Simulation summary

crystal & space group & system & functional & result & observed \\
\hline
PtNi3Si8 & R-3m & - & MACE-MPA-0 (machine-learned potential) & stiffness matrix element C44 36.25 GPa; Poisson's ratio from the Hill-averaged bulk and shear moduli 0.391; polycrystalline P-wave velocity 5.861 km s⁻¹; polycrystalline shear wave velocity 2.483 km s⁻¹; θ_D^el 344.9 K & - \\
Co-åkermanite (Ca2CoSi2O7) & - & spins alternating (100) planes & DFT-LDA & net magnetization 0.00 Bohr magnetons per atom & - \\
HfSSe & - & two-dimensional crystal & HSE & VBM depth below vacuum 6.26 eV & - \\
Zn5S3Se2 & Cm & +1% uniaxial strain along [001] & GGA-PBE & calculated bandgap 1.49 eV & - \\
MgCuAl4O8 & F-43m, cubic & - & MACE-MPA-0 (machine-learned potential) & Hill shear modulus 86.12 GPa; Young's modulus (Voigt–Reuss–Hill average) 222.8 GPa; stiffness matrix element C11 251.7 GPa; stiffness matrix element C12 144.3 GPa; stiffness matrix element C44 118.2 GPa & - \\
Ag2GaAlS4 & I-4, tetragonal & +1.6% biaxial strain in the (001) plane & GGA-PBEsol & strain perpendicular to the (001) plane -2.376 % & - \\
Ti3VSi2Ge2 & Pmmm & +0.8% biaxial strain in the (001) plane & PET-MAD-S 1.6 (machine-learned potential) & atomic volume 14.9 Å^3/atom & - \\
CaGa2H2 & P-3m1, trigonal & - & optB88-vdW & density of states within about 0.2 eV of the Fermi energy 0.054 states/eV per atom & - \\
Ni2H & R-3m, rhombohedral & - & GGA-PBE & calculated bandgap 0.00 eV & - \\
NiSb & P63/mmc & started as wurtzite & TPSS & atomic volume 20.8 Å^3/atom & - \\
2H-InAs & - & +2% biaxial strain in the (0001) plane, other dimensions held & GFN1-xTB (tight binding) & lowest Γ-point phonon frequency excluding acoustic modes (imaginary reported as negative) 24.65 cm-1 & - \\
YCuSe2 & P21/c & - & DFT-LDA & m_e* 0.21 m₀ & - \\
GaP & - & +2% uniaxial strain along [110] & GGA-PBEsol & m_e* 0.33 m₀ & GaP (F-43m): electron mass 0.25 m_e (n-type, cyclotron mass, B along [100], pulsed-field cyclotron resonance) \\
Pb3Hg2S5 & C2/m, monoclinic & - & MACE-MPA-0 (machine-learned potential) & atomic volume 25.3 Å^3/atom & - \\
Ta6CN2 & P-31c, trigonal & - & PET-OMat-S (machine-learned potential) & polycrystalline shear wave velocity 2.878 km s⁻¹; θ_D^el 401.1 K & - \\
Ta5SbAs3 & Cm, monoclinic & -1% biaxial strain in the (001) plane & GGA-PBEsol & first-shell As bond distance (max.) 2.928 Å; strain perpendicular to the (001) plane 0.690 % & - \\